First-principles data

Formula	Space group	Case	Method	Remark	Magnetic moment [μB per atom]
monoclinic Y₂Mn₂Ga₂C	C2/m	-	BEEF-vdW	doubtful: the result may owe much to the strain of another method's geometry	0.55
Ta2RuCo	P4/mmm	at 12 GPa	GGA-PBEsol	-	0.00
cubic Co₂₁Ga₂B₆	Fm3̄m	2 GPa	r²SCAN	-	0.88
Nb2Mn3Al	P4/mmm	-	BLYP	-	0.29
rhombohedral Ni₂MnTaO₆	R3	-	OFR2	-	0.40
PtSn2V2S10	P-3m1	-	GGA-PBEsol	-	0.14
trigonal PbMn₂F₆	P3̄1m	ferromagnetic (112̄0) planes stacked antiferromagnetically	GGA-PBEsol	-	0.00
orthorhombic SrYMg₄Co₂	Amm2	constrained to the SrYMg₄Pt₂ lattice	r²SCAN	-	0.35
Cd2WVN4	P-6m2	on the lattice of Cd2WMoN4	LDA	-	0.05
orthorhombic NiSbO₂	C222₁	ferromagnetic (001) planes stacked antiferromagnetically	r²SCAN	-	0.00
trigonal Rb₂NaMnH₆	P3̄m1	-	HSEsol	-	0.20
Sc3CrN	Pm-3m	-	GGA-PBEsol	not the ground state	0.73
orthorhombic PdFe₅B₂	Immm	ferromagnetic	TASK	-	1.52
monoclinic V₂InO₆	C2/m	(001) biaxial strain, ε∥ = +2.25%, ε⊥ = 0	HSE	-	0.11
LaRuMnSi2	I-4m2	-	LDA	-	0.37
MnSb4Se7	C2/m	spins up-up-down	GGA-PBEsol	-	0.14
tetragonal Li₂BaCrO₄	I4̄2m	-	r²SCAN	-	0.25
BaMnOsO6	P312	-	SCAN	-	0.56
trigonal Eu₂O₂Se	P3̄m1	ε_[112̄0] = +3%, uniaxial	GGA-PBEsol	-	2.40
monoclinic Ca₂FeN₂	C2/m	-	r²SCAN	not the ground state	0.41
rhombohedral Cr₂Ni₂C	R3̄m	constrained to the Cr₂Rh₂C lattice	r²SCAN	-	0.92
ZnFe2CrO6	R3	-	r²SCAN	-	0.60
tetragonal Mn₂CoAuSb₂	P4̄m2	-	mBEEF	-	1.37
monoclinic FeCoPd₄Si₁₀	C2/m	-	GGA-PBEsol	-	0.02
LiY2RuO6	C2/m	at 10 GPa	HLE17	-	0.30
trigonal MnCo₃Ga₂	P3̄m1	-	optB88-vdW	-	0.74
rhombohedral Eu₃HgSTe₃	R3m	-	GGA-PBEsol	-	2.61
tetragonal CrCu₂ZnN	P4/mmm	(001) biaxial strain, ε = -4.5%	r²SCAN	-	0.61
trigonal Co₈NiAg	P3m1	(112̄0) biaxial strain, ε∥ = +3%, ε⊥ = 0	r²SCAN	-	1.49
NiCu	Pm-3m	-	GGA-PBEsol	-	0.10
tetragonal Gd₂Sc₂O	P4/mmm	8 GPa	HSE	-	2.85
orthorhombic CoIrNiAl	Pmmm	-	WC	-	0.34